Simulation summary

Bi2 Te4 Y5 (0001) (space group R-3m, rhombohedral) by r2SCAN+rVV10 => E_vac − EF 4.85 eV
In1 Mg2 Pt1 (10-10) (space group P63/mmc, hexagonal) by DFT-r2SCAN => E_vac − EF 3.83 eV
Al1 Re4 Ta2 W1 (112) (space group I4/mmm, tetragonal) by DFT-r2SCAN => E_vac − EF 4.57 eV
titanium monocarbide (10-10) (space group P63/mmc, hexagonal) by DFT-r2SCAN => E_vac − EF 4.51 eV [measured: TiC (Fm-3m): work function = 3.35 eV (thermionic emission)]
Bi1 In3 Te1 (102) (space group P21/m, monoclinic) by r2SCAN+rVV10 => E_vac − EF 4.21 eV
Be2 Ni1 Rh1 Ta2 (100) (space group Cmcm, orthorhombic), no spin by DFT-r2SCAN => E_vac − EF 4.73 eV
Al1 Cu2 Ni1 (112) (space group I4/mmm, tetragonal), no spin by DFT-PBEsol => E_vac − EF 4.91 eV
Cu3 O4 (100) (space group Cmmm, orthorhombic) by r2SCAN+U+rVV10 => E_vac − EF 6.74 eV
niobium gallium carbide MAX phase (10-10) (space group P63/mmc, hexagonal) by DFT-r2SCAN => E_vac − EF 4.07 eV
Ca2 Hg1 Pd9 (112) (space group P4/mmm, tetragonal) by DFT-r2SCAN => E_vac − EF 4.03 eV
C4 Sc5 Zr1 (100) (space group C2/m, monoclinic) by DFT-r2SCAN => E_vac − EF 3.45 eV
δ-Ni2Al3 (01-12), no spin by DFT-r2SCAN => E_vac − EF 4.76 eV
titanium silicocarbide MAX phase (10-10) by DFT-r2SCAN => E_vac − EF 4.01 eV [measured: Ti3SiC2 (P63/mmc): work function = 5.07 eV]
hexagonal MnPtGa (space group P63/mmc), (10-13) surface by DFT-r2SCAN => E_vac − EF 4.31 eV
Ni1 Pr2 Sn6 (151) (space group Cmmm, orthorhombic), no spin by DFT-r2SCAN => E_vac − EF 3.95 eV
ordered NiGe0.75Si0.25 (016) (space group P21/m, monoclinic), no spin by r2SCAN+rVV10 => E_vac − EF 4.64 eV
gamma-titanium aluminide (110) (space group P4/mmm, tetragonal) by DFT-r2SCAN => E_vac − EF 3.98 eV
Al1 Fe1 Mn2 (112) (space group Pmma, orthorhombic) by DFT-r2SCAN => E_vac − EF 4.54 eV
C1 O1 Zr2 (10-10) (space group P63mc, hexagonal) by DFT-r2SCAN => E_vac − EF 3.13 eV
Cu5 Ge2 Ni1 (113) (space group P4/mmm, tetragonal), no spin by DFT-r2SCAN => E_vac − EF 4.72 eV
Mo4 N7 V2 (0001) (space group P63/mcm, hexagonal) by DFT-r2SCAN => E_vac − EF 3.49 eV
ScWN (space group P4/nmm), (110) surface by DFT-r2SCAN => E_vac − EF 4.12 eV
C3 Pt2 Ti2 W2 (0001) (space group P-3m1, trigonal) by DFT-r2SCAN => E_vac − EF 4.79 eV
Ag3 Ga1 Mg2 (100) (space group Cmmm, orthorhombic) by DFT-r2SCAN => E_vac − EF 3.99 eV
Co1 Si1 Ta1 (210) (space group Pnma, orthorhombic), no spin by DFT-PBEsol => E_vac − EF 4.72 eV
CsIr2Ge2 (space group I4/mmm), (001) surface by DFT-r2SCAN => E_vac − EF 1.21 eV
Ga1 Ge3 Pt2 (211) (space group Pn-3m, cubic) by DFT-r2SCAN => E_vac − EF 4.65 eV
ScTlB (space group R-3m), (0001) surface by DFT-r2SCAN => E_vac − EF 4.44 eV
CrV2O5 (space group Cmcm), (023) surface by DFT-r2SCAN => E_vac − EF 4.38 eV
B1 Pt4 Y1 (10-12) (space group P6/mmm, hexagonal) by DFT-r2SCAN => E_vac − EF 4.64 eV
As2 Ir1 Ni1 Tb1 (100) (space group P4/nmm, tetragonal), no spin by DFT-r2SCAN => E_vac − EF 4.28 eV
Ni1 Pt1 W1 (010) (space group Ama2, orthorhombic), no spin by DFT-r2SCAN => E_vac − EF 5.19 eV